Simulation summary

formula  system  method  remark  result
amorphous SiO2 with 4.1 OH per nm²  reaction O-H* + MoO2Br2 → O-MoO2Br* + HBr, 1.45 nm² cell  r2SCAN+rVV10  this method missed its lab check on barriers; one patch of a glass that a learned potential made; the slab has a lower form  activation energy from the adsorbed state 0.84 eV; ΔE_TS (vs. separated reactants) -0.05 eV
reaction AlH(iPr-amd)* → Al(iPr-amd)* + H* on Co(0001)  iPr-amd: N,N'-diisopropylacetamidinate  RPBE//rev-vdW-DF2  this method puts whole depositions too far uphill  reaction energy with each species adsorbed separately -2.68 eV
non-crystalline In–Ga–Zn oxide with [In]:[Ga]:[Zn] = 5:1:6  O atom (neighbours In at 2.08 Å (which has 5 O), Ga at 2.09 Å (5 O), In at 2.12 Å (5 O), Zn at 2.14 Å (5 O)), defect-free, quenched sample 4, 1 eV broadening, energy scale calibrated to ZnO's measured peak  r2SCAN with a full core hole  not checked against measurements; a learned potential made the glass  O K-edge XAS peak cross-section (1st of 4 peaks) 1.06 Mb; cross section at the 2nd of 4 maxima in the O K-edge NEXAFS 0.68 Mb; σ_abs at the 3rd of 4 O K-edge peaks 0.67 Mb; O K-edge XAS intensity at the top of peak 4 of 4 (as a cross section) 0.39 Mb
gaseous Rh(OAc)2  name: bis(acetato)rhodium  binary-encounter-Bethe (BEB) theory on Hartree-Fock orbitals with an ωB97M-V threshold  not checked against measurements; Hartree-Fock's electronic state may differ from DFT's  total EI cross section (70 eV) 17.4 Å²; total EI cross section (100 eV) 17.9 Å²; total EI cross section (200 eV) 15.3 Å²; total EI cross section (500 eV) 9.56 Å²; total EI cross section (1000 eV) 5.94 Å²
gaseous IrFCl3  name: trichlorofluoroiridium  ωB97M-V//ωB97X-D3(BJ)  -  2S+1 (ground state) 4
bare Cu(111)  tetrakis(ethylmethylamido)hafnium adsorbed on a full inhibitor layer of butanethiol (bound by BuSH → C4H9S* + ½ H2; 6.1 per nm²), less one molecule per cell,, 1.48 nm² cell, gas at 10 Pa  transition-state theory on r2SCAN+rVV10  not checked against measurements; with estimated vibrations  common logarithm of the fraction of sites occupied by the intact molecule at equilibrium at 250 °C, disregarding reactions -10.9
organosilicate glass (SiCOH) with two methyl groups to three Si (modelled as Si27C18O45H54)  reaction Si-CH3 + HCl → Si-Cl + CH4 of one molecule with one Si-CH3 bond, at one 1.85 Å bond picked for a low product, with the attacked Si bonded to 3 O and 1 C, and the leaving C to 3 H and 1 Si at angles of 111°, 111° and 111° to the bond  PBE0-D3(BJ) on r2SCAN+rVV10 geometries  the same calculation in r2SCAN+rVV10 missed its lab check on reaction energies; the glass is a bond-switching model  final-state energy relative to the free reactant molecule and pristine glass (by-product in the gas phase, negative if exoergic) -1.09 eV
adsorbed SiH3(NiPr2) on the clean (001) surface of C54-TiSi2  coverage 0.64 per nm², intact  r2SCAN+rVV10  the thin slab distorts; the surface is metastable, as it has a lower form; a bond of the surface opens  net Bader charge of the adsorbate -0.62 e; work function change upon adsorption -0.10 eV